Computed values

Q: What does r²SCAN give for K2Mg3Te4 (C222)?
A: The clamped-ion dielectric permittivity ε(∞) is 4.60.

Q: What does r2SCAN+U give for tetragonal Cu2NaO4 (I41/a)?
A: The highest magnetic moment on any atom is 0.22 Bohr magnetons, the magnetic polarization J is 0.15 T, the unsigned degree of spin polarisation at EF is 100 % and the energy of the lowest non-ferromagnetic order relative to the ferromagnetic state is 8.3 meV per magnetic atom.

Task: estimate the r2SCAN+D4 result for trigonal CNb2Se2 (P-3m1).
Answer: average volume per atom 18 Å³/atom

Q: What does phonons alone in r2SCAN, at 300 K give for B1 scandium monoselenide?
A: The r2SCAN electron mean free path at room temperature is 1.7 nm.

Q: What does r²SCAN give for MgAl2SiN4 (Pmn21) (temperature: 300)?
A: The max. principal κL (300 K, BTE, r2SCAN) is 107.77 W/m·K, the lattice contribution to the thermal conductivity at room temperature (directional average, single isotope per element, r2SCAN + BTE) is 108.41 W/m·K, the 4-phonon to total scattering rate ratio for heat-carrying modes (phonon BTE, r2SCAN, 300 K) is 2.0 %, the mean free path above which phonons carry half of the heat at room temperature (Boltzmann transport, r²SCAN) is 264.5 nm, the phononic thermal conductivity κph parallel to the crystallographic a axis at room temperature from the BTE at the r2SCAN level is 102.70 W/m·K and the r2SCAN lattice thermal conductivity κL in the b direction at room temperature from the phonon Boltzmann equation is 100.85 W/m·K.

Q: What does PBEsol, with independent particles give for TaGeSb (P4/nmm) (gap: HSE06, wavelength: 365, period: 100, width: 30, height: 150)?
A: The film refractive index at 365 nm is 3.91 and the extinction coefficient κ of the film at a wavelength of 365 nm is 2.93.

Task: estimate the r²SCAN result for hexagonal Au5Rb (P6/mmm).
Answer: enthalpy of formation -0.2 eV/atom

Task: estimate the r²SCAN result for rhombohedral CTc4 (R-3m) (spin-orbit: if heavy).
Answer: Allen-Dynes logarithmic average frequency ωln (r2SCAN, any SOC correction included) 22.4 meV, clean-limit λL (r2SCAN, SOC-corrected where applicable) 44 nm, clean-limit coherence length (r2SCAN, with any SOC correction) 65 nm, relative spread of the superconducting gap over the Fermi surface (r2SCAN, with any SOC correction) 39 % and λ⟨ω²⟩ (r2SCAN, with any SOC correction) 568 meV²

Task: estimate the r²SCAN result for rhombohedral GeTe (germanium telluride) (R-3m).
Answer: enthalpy of formation -0.1 eV/atom
When GeTe (R3m) is measured, the formation enthalpy is -33.5 kJ/mol.

Q: What does r2SCAN+rVV10 give for orthorhombic IrTe3 (011) (Pnnm)?
A: The surface energy per unit area is 0.8 J/m².

Q: What does r2SCAN+rVV10 give for LiBaN (P213)?
A: The ρ is 5.23 g/cm³, the energy above the convex hull of competing phases is -3 meV per atom and the cohesive energy of the solid is 3.47 eV/atom.

Q: What does HSE06 give for hexagonal Na3Nb2O6Ta (P-6m2)?
A: The calculated direct band gap is 2.21 eV.

Task: estimate the r2SCAN+rVV10 result for PtGaSe3 (P-3m1) (temperature: 300).
Answer: max. principal κL (300 K, BTE, r2SCAN) 34.65 W/m·K, lattice contribution to the thermal conductivity at room temperature (directional average, single isotope per element, r2SCAN + BTE) 24.58 W/m·K, 4-phonon to total scattering rate ratio for heat-carrying modes (phonon BTE, r2SCAN, 300 K) 5.9 %, mean free path above which phonons carry half of the heat at room temperature (Boltzmann transport, r²SCAN) 94.3 nm, phononic thermal conductivity κph parallel to the crystallographic a axis at room temperature from the BTE at the r2SCAN level 34.65 W/m·K and r2SCAN lattice thermal conductivity κL in the b direction at room temperature from the phonon Boltzmann equation 34.65 W/m·K

Task: estimate the HSE06 result for rock-salt silver chloride.
Answer: calculated direct band gap 4.62 eV
Experimentally, it has a smallest direct gap of 5.15 eV (single crystal, direct transition at zone centre).

Q: What does HSE06 give for cubic Al2O7Sn2 (Fd-3m)?
A: The calculated direct band gap is 1.98 eV and the calculated band gap with SOC is 1.91 eV.

Q: What does Boltzmann equation in PET-MAD, on a structure that the potential relaxed and DFT didn't give for monoclinic Ag2O4Zn (C2/m) (temperature: 300)?
A: The coherence fraction κC/κL at room temperature (MLIP, BTE) is 5.00 %, the relative contribution of four-phonon processes to the scattering of heat-carrying modes at room temperature, from the Boltzmann transport equation with a machine-learned potential is 11.0 %, the κ-weighted median phonon MFP (MLIP, BTE, 300 K) is 35.0 nm, the lattice thermal conductivity along the a axis at room temperature from the Boltzmann transport equation with a machine learning interatomic potential is 5.73 W/m·K, the κL along b at room temperature (BTE, MLIP) is 9.41 W/m·K and the κL along c at room temperature (MLIP-BTE) is 9.03 W/m·K.